First-principles data

r2SCAN+rVV10 gives arsenopyrite-type FeAsSe a formation energy of -0.24 eV per atom.
HSE gives Hf substituting for V in VWMoRu in F-43m (1 in 8) a density of states within about 0.4 eV of the Fermi energy of 0.692 states/eV per atom.
r²SCAN gives pyrite-type SiN2(110) surface (7.9-Å-thick slab) an ionization potential (IP) of 5.70 eV.
GGA-PBEsol gives a neutral Sr vacancy (6-fold site) in Sr2Zn2Sb2O in P63/mmc (42-atom cell, from the pure elements) a defect formation energy of 3.72 eV.